{"formula": "SnSi2Ge3", "sg": "Imm2", "xc": "GGA-PBEsol", "bulk modulus [GPa]": 70}
{"formula": "Mn4Te3Se", "sg": "R-3m", "xc": "GGA-PBEsol", "remark": "doubtful: the gap is so narrow that the bands may be inverted", "electron effective mass [m_e]": 0.58}
{"formula": "BaBrI", "case": "2D form", "xc": "GGA-PBE", "calculated band gap [eV]": 4.52}
{"formula": "thallous bromide", "case": "2D form, biaxial strain ε_∥ = +0.8%", "xc": "LDA", "ionization potential [eV]": 5.48}